Crystal	System	Method	Remark	Result
a-InGaZnO4 at a low density of 5.24 g/cm³	O atom (bonded to 2 Ga and 1 Zn; 1.96 Å from the defect) at interstitial H (charge -1; as a hydroxyl; nearest metals Ga at 2.5 Å, Ga at 2.7 Å, In at 2.7 Å, Ga at 3.3 Å and Zn at 3.3 Å)	HSE06 on r²SCAN geometries	such values missed their lab check; a learned potential made the glass; metals trap two of the electrons, and in HSE06 such forms are almost never as stable as charge +1; includes a lasting rearrangement of the glass	NQCC C_Q for ¹⁷O -3.98 MHz
the gas-phase ion-pair formation e⁻ + SbOF2 → SbF2⁺ + O⁻ + e⁻	-	PBE0-D3(BJ)//ωB97X-D3(BJ)	not checked against measurements	reaction threshold energy from thermochemistry at 0 K 10.48 eV
gaseous AlBrI2	name: bromodiiodoaluminium	ωB97X-D3(BJ)	-	net Hirshfeld charge on the Al atom 0.38 e; net Hirshfeld charge on the Br atom -0.16 e; Hirshfeld charge q(I) per atom -0.11 e
AlMe3 adsorbed on β-Si3N4(0001) with 6.0 F and 6.0 NH per nm²	coverage 0.67 per nm², reacted: split into AlC2H6F (with F from the surface, unbound) and CH3 (on Si), 1 Al-C bond opened	rev-vdW-DF2//r²SCAN+rVV10	not checked against measurements; counts from the monomer, though the vapour can be largely dimers; other products may be lower	E_ads for reactive adsorption from the gas phase (negative if exothermic) -0.88 eV
c-In2O3	oxygen–silicon complex (O_i–Si_In), charge 0, spin 1/2, on the In site with 6 O at a mean 2.19 Å, about C1 symmetry, nucleus: In with 6 O at 2.09 to 2.29 Å, 2.25 Å from the atom with the most spin	PBEsol on HSE06 geometries	this charge is never the stable one	quadrupolar coupling constant CQ of ¹¹⁵In -158 MHz; net spin within the atom's Voronoi cell -0.005 electrons
the reaction IrCl3* + H* → IrCl2* + HCl* on Ir(111)	-	optB88-vdW//rev-vdW-DF2	the same calculation in rev-vdW-DF2 missed its lab check; only an estimate, as no saddle converged	activation energy relative to the separately adsorbed reactants 1.00 eV
amorphous oxide of Ga and Zn in the atomic ratio 2:1	Ga atom (bonded to 4 O and 1 H; to 4 O without the defect; 2.13 Å from the defect) at interstitial H (charge -1; as H on metal; nearest metals Ga at 1.6 Å, Ga at 2.1 Å, Ga at 2.9 Å, Zn at 3.1 Å and Zn at 3.2 Å)	LAK on r²SCAN geometries	such values missed their lab check; a learned potential made the glass; usually not the lowest form at this charge; includes a lasting rearrangement of the glass	C_Q(⁷¹Ga) -24.9 MHz
gaseous AlCl(OSiMe3)⁺	singlet, rearranged, cation of: chloro(trimethylsiloxo)aluminium	ωB97X-D3(BJ)	-	net Hirshfeld charge on the Al atom 0.75 e; net Hirshfeld charge on the Cl atom -0.08 e